Simulation summary

Calculations on an O atom (bonded to 1 In and 2 Ga; 2.86 Å from the defect) at an O vacancy holding one H (charge +1; as H on metal; the missing O was bonded to 1 In and 2 Ga; nearest metals Ga at 1.9 Å, Ga at 2.1 Å, In at 2.2 Å, Ga at 3.6 Å and Ga at 3.6 Å) in In-Ga-O in the amorphous phase (In:Ga at. ratio 1:5) with LAK on r2SCAN geometries (remark: such values missed their lab check; a learned potential made the glass) yield a ¹⁷O quadrupolar coupling constant C_Q of 4.34 MHz. With LAK on r2SCAN geometries, we obtain for an O atom (bonded to 3 Zn; to 1 In and 3 Zn without the defect; 1.48 Å from the defect) at an O vacancy holding two H (charge +2; as one H on metal and a hydroxyl; the missing O was bonded to 3 In and 1 Zn; nearest metals In at 2.0 Å, Zn at 2.3 Å, In at 2.4 Å, In at 2.8 Å and Zn at 2.8 Å) in amorphous oxide with a metal composition of In:Ga:Zn = 2:1:3 (remark: such values missed their lab check; a learned potential made the glass; the sign means little, as η is near 1) a ¹⁷O quadrupolar coupling constant C_Q of 2.84 MHz. With DFT-r2SCAN, we obtain for an O atom (bonded to 1 In, 1 Ga and 2 Zn; 2.62 Å from the defect) at interstitial H (charge +1; as a hydroxyl; nearest metals Ga at 2.5 Å, In at 2.6 Å, Zn at 2.7 Å, In at 2.8 Å and Ga at 2.8 Å) in amorphous oxide with a metal composition of In:Ga:Zn = 2:3:1 (remark: such values missed their lab check; a learned potential made the glass) a ¹⁷O quadrupolar coupling constant C_Q of 2.01 MHz and an electric-field-gradient (EFG) asymmetry η of 0.15. With HSE06 on r2SCAN geometries, we obtain for an O atom (bonded to 2 Ga and 1 Zn; 3.80 Å from the defect) at interstitial H (charge -1; as a hydroxyl; nearest metals Zn at 2.3 Å, Zn at 2.3 Å, Zn at 2.6 Å, Zn at 2.7 Å and In at 2.8 Å) in amorphous In-Ga-Zn oxide (In:Ga:Zn = 1:3:6) (remark: such values missed their lab check; a learned potential made the glass; metals trap two of the electrons, and in HSE06 such forms are almost never as stable as charge +1) a ¹⁷O quadrupolar coupling constant C_Q of 5.38 MHz.